DFT results

ZnCdTeSe (No. 160) by r2SCAN+rVV10 => highest phonon frequency 230 cm-1, highest longitudinal phonon frequency at gamma 230 cm-1, mean phonon frequency 127 cm-1, Debye temperature of the mean phonon frequency 243 K, widest phonon gap 0 cm-1, zero point energy 23.6 meV/atom
o-SiP₂ (No. 55), electron transport by HSE06+SOC => highest power factor over relaxation time (300 K) 28 ×10¹⁰ W/(m K² s), highest power factor over relaxation time (600 K) 66 ×10¹⁰ W/(m K² s), highest power factor over relaxation time (900 K) 96 ×10¹⁰ W/(m K² s)
ScYF₆ (No. 225), electron transport by HSE06+SOC => highest power factor over relaxation time (300 K) 36 ×10¹⁰ W/(m K² s), highest power factor over relaxation time (600 K) 60 ×10¹⁰ W/(m K² s), highest power factor over relaxation time (900 K) 65 ×10¹⁰ W/(m K² s)
ErNiP (P63/mmc) by DFT-r2SCAN => highest phonon energy 48 meV
V₂FeAgO₇ (No. 2) by r2SCAN+U => rms displacement along one axis at 0 K (Ag) 0.050 Å, rms displacement along one axis at 0 K (Fe) 0.041 Å, rms displacement along one axis at 0 K (V) 0.039 Å, rms displacement along one axis at 0 K (O) 0.065 Å
La2MnN3 (Immm), at 600 K by DFT-r2SCAN => median free path (heat carriers) 9.2 nm, median speed (heat carriers) 3.1 km/s, median lifetime (heat carriers) 3.4 ps
Pb2O(CO3) (P212121), electrons by r2SCAN+SOC => Seebeck coefficient at 900 K (doping 1e+18 per cm³) -740 μV/K, Seebeck coefficient at 900 K (doping 1e+19 per cm³) -541 μV/K, Seebeck coefficient at 900 K (doping 1e+20 per cm³) -344 μV/K, Seebeck coefficient at 900 K (doping 1e+21 per cm³) -151 μV/K
NpAgCsS₃ (No. 63) by r2SCAN+rVV10 => mean phonon frequency (Cs) 61 cm-1, mean phonon frequency (Ag) 98 cm-1, mean phonon frequency (Np) 102 cm-1, mean phonon frequency (S) 226 cm-1